Formula, Symmetry, Functional, Remark, Highest Γ-point phonon frequency [1/cm]
Ga4PAs2Sb, I-42m, PET-OMAD-S (machine-learned potential), without LO-TO splitting, 347
Ni2PI, Pmn2_1, SevenNet-l3i5 (machine-learned potential), without LO-TO splitting, 333